sodium platinum sulfide Na₂PtS₂ [Immm, orthorhombic] by r2SCAN+rVV10 → min ω_opt(Γ) 99 1/cm, highest Γ-point phonon frequency including LO–TO splitting 361 1/cm
cesium bismuth oxide Cs₃BiO₄ [Pnma, orthorhombic] by r2SCAN+rVV10 → min ω_opt(Γ) 17 1/cm, highest Γ-point phonon frequency including LO–TO splitting 646 1/cm
thallium thorium tin telluride Tl₂ThSnTe₄ [C2/m, monoclinic] by r2SCAN+rVV10 → min ω_opt(Γ) 37 1/cm, maximum phonon frequency ω_max 153 1/cm
scandium rhodium carbide Sc₃RhC₄ [Immm, orthorhombic] by r2SCAN+rVV10 → min ω_opt(Γ) 187 1/cm, maximum zone-center phonon frequency without the nonanalytic correction 1114 1/cm
potassium gold phosphide K₂AuP [Cmcm, orthorhombic] by r2SCAN+rVV10 → min ω_opt(Γ) 49 1/cm, highest Γ-point phonon frequency including LO–TO splitting 324 1/cm
Ba3WO5Cl2 [Imm2] by r2SCAN+rVV10 → min ω_opt(Γ) 57 1/cm, highest Γ-point phonon frequency including LO–TO splitting 793 1/cm, average frequency of the IR-active modes 138 1/cm
Cs2AlBS4 [C2] by r2SCAN+rVV10 → min ω_opt(Γ) 36 1/cm, highest Γ-point phonon frequency including LO–TO splitting 638 1/cm
Pb₂SnBrF₅ [Cm, monoclinic] by r2SCAN+rVV10 → min ω_opt(Γ) 35 1/cm, highest Γ-point phonon frequency including LO–TO splitting 399 1/cm, smallest principal static dielectric constant 18.02